DFT results

clean Ir(111), C atom (bonded to 3 H and N; one of 8 alike) of intact adsorbed Ti(NMe2)4, areal coverage of 0.98 per square nanometer / RPBE ΔSCF on r2SCAN+rVV10 geometries (remark: not checked against measurements) / XPS chemical shift of C 1s relative to carbon bonded to 3 H and N in gaseous tetrakis(dimethylamido)titanium, corrected by adding the adsorbate-free substrate's work function -0.25 eV
monoclinic HfO2 (P21/c), vacancy of Hf, net spin 1 μB at charge -1 and 0 μB at charge -2, in a metastable form at charge -2 / HSE06 (remark: one charge is never the lowest (negative U); one vibration describes it poorly; the host also self-traps holes; from an extrapolated curve; such barriers missed their lab check, and real ones can be far lower) / hole capture barrier Eb (classical, CCD, initial charge state q = -2) 0.13 eV
reaction TiI4* + Si* → TiI3* + SiI* on Si/Ti-terminated C54-TiSi2(131) (axes a < b < c) / harmonic transition-state theory on optB88-vdW//rev-vdW-DF2 (remark: the same calculation in rev-vdW-DF2 missed its lab check on barriers; the surface itself rearranges; close to its periodic image, so may depend on the cell's size) / log10 of the reverse rate coefficient in s⁻¹ per surface site at 300 °C, for unit coverages of the reacting species 7.0
a-InGaZnO4 (cooling rate 270 K/ps), In atom (bonded to 6 O; 3.88 Å from the defect) at an O vacancy (charge +2; the missing O was bonded to 1 In, 1 Ga and 1 Zn; nearest metals In at 2.6 Å, Zn at 2.7 Å, Zn at 2.8 Å, Ga at 2.9 Å and In at 3.1 Å) / LAK on r2SCAN geometries (remark: such values missed their lab check, which had only other elements; a learned potential made the glass; includes a lasting rearrangement of the glass) / QCC C_Q for In-115 242 MHz
indium gallium oxide (amorphous, 1 In per 2 Ga), O atom (bonded to 3 Ga; 2.87 Å from the defect) (the higher in coupling of 2 such) at an O vacancy (charge 0; the missing O was bonded to 2 In and 1 Ga; nearest metals Ga at 1.6 Å, In at 1.9 Å, In at 2.4 Å, Ga at 3.0 Å and Ga at 3.4 Å) / LAK on r2SCAN geometries (remark: such values missed their lab check; a learned potential made the glass) / electric quadrupole coupling constant C_Q of the O-17 nucleus 6.03 MHz
Si-O bond-breaking step in the wet etch of Si(CH3)3-OSiH3 (low-k organosilicate glass cluster model) by aqueous F⁻ with NH4⁺, associative mechanism, 3 additional explicit waters, preformed etchant complex at 1 mol/L / ωB97M-V/SMD//B3LYP-D4 (remark: this method missed its lab check) / activation free energy at 25 °C (largest rise from the reactants or any earlier minimum) 80.8 kJ mol⁻¹ / log₁₀(k_TST/s⁻¹) per bond (25 °C, [preassociated etchant] = 1 M) -1.4
free-standing (111) slab of polar orthorhombic (Pca21) Hf0.5Zr0.5O2 with 5 cation layers, polar axis along c, alternating Hf/Zr layers, 3 OH⁻ added to the positive face and 3 H⁺ to the negative face per 1×2 cell (91 Å²) / r2SCAN+rVV10 (remark: not checked against measurements; sensitive to the arrangement of H) / E_vac at the face with positive polarisation charge referenced to E_vac at the face with negative polarisation charge 0.79 eV / ΔIP vs. bare film (bulk VBM reference, mean of both surfaces) -1.10 eV
amorphous HfAl2O5, reaction Al-O + HF → Al-F + H-O of one molecule with one Al-O bond, at one 1.85 Å bond picked for a low transition state, with the attacked Al bonded to 5 O, and the leaving O to 3 Al at angles of 95° and 125° to the bond, in the product / r2SCAN+rVV10 (remark: a learned potential made the glass; other bonds change too; the molecule falls apart with no barrier; the attacked bond doesn't fully break) / atoms-in-molecules (AIM) charge on the Al undergoing attack 2.52 e / Bader charge on the leaving O atom -1.51 e / Bader effective charge of the F atom originating from the molecule -0.90 e / QTAIM charge of the transferred H atom 0.66 e
intermetallic Mg3Cd (P63/mmc), geometry optimized at the r²SCAN level / r2SCAN + spin-orbit coupling / ρλ along the a axis at constant λ 13.9 ×10⁻¹⁶ Ω m² / (ρ₀λ)_c, constant mean free path 15.5 ×10⁻¹⁶ Ω m² / resistivity × mean free path (constant MFP, based on direction-averaged conductivity) 14.4 ×10⁻¹⁶ Ω m²
gas-phase reaction RuF5 → RuF4 + F / r2SCAN-D4//PBE0-D3(BJ) (remark: not checked against measurements) / enthalpy of reaction at 298 K 296.4 kJ mol⁻¹
initially bare Al(111), after adsorbing 14.5 Br per nm², 0.83 nm² cell / r2SCAN+rVV10 (remark: a rebuilt layer, which a real surface needn't reach) / average net charge from Bader analysis per added Br atom coordinated by 2 Al and located over 0.6 Å lower than at least one of them -0.82 e / mean bromine–aluminum bond length for added bromine that is 2-fold coordinated by aluminum and sits over 0.6 Å below at least one of those atoms 2.526 Å
bare Mo(110), reaction Mo(NtBu)2(NMe2)2 → Mo(NtBu)(NMe2)2* + NtBu* (Mo(NtBu)2(NMe2)2 = bis(tert-butylimido)bis(dimethylamido)molybdenum) at a full inhibitor layer of 3-hexyne (bound by hexyne → C6H9* + ½ H2; 3.3 per nm²), less one molecule per cell,, 1.54 nm² cell, gas at 10 Pa / transition-state theory on rev-vdW-DF2//r2SCAN+rVV10 (remark: not checked against measurements; a higher saddle may lie on the way; from a constrained structure, not a true saddle; the inhibitors move aside, over an unknown barrier; with estimated vibrations) / lg(k/s⁻¹) for the reaction starting from the adsorbed state, 250 °C -21.0